DFT results

* CuNi (P4/mmm), (3,3) superlattice: DFT (PBE) resistivity times mean free path, ρλ (mean over directions) 7.821 10⁻¹⁶ Ω m², resistivity times mean free path, ρλ (in the basal plane) 7.052 10⁻¹⁶ Ω m², resistivity times mean free path, ρλ (along c) 10.00 10⁻¹⁶ Ω m²
* CoIr (P-3m1), 3 + 3 superlattice: DFT (PBE) resistivity times mean free path, ρλ (mean over directions) 5.549 10⁻¹⁶ Ω m², resistivity times mean free path, ρλ (in the basal plane) 4.709 10⁻¹⁶ Ω m², resistivity times mean free path, ρλ (along c) 8.628 10⁻¹⁶ Ω m²
* CrFe (P4/nmm), 2 + 2 superlattice: DFT (PBEsol) (remark: not the ground state) resistivity times mean free path, ρλ (mean over directions) 5.809 10⁻¹⁶ Ω m², resistivity times mean free path, ρλ (in the basal plane) 5.438 10⁻¹⁶ Ω m², resistivity times mean free path, ρλ (along c) 6.726 10⁻¹⁶ Ω m²
* NiPd (P4/nmm), 2 + 2 superlattice: DFT (PBEsol) resistivity times mean free path, ρλ (mean over directions) 6.509 10⁻¹⁶ Ω m², resistivity times mean free path, ρλ (in the basal plane) 5.767 10⁻¹⁶ Ω m², resistivity times mean free path, ρλ (along c) 8.763 10⁻¹⁶ Ω m²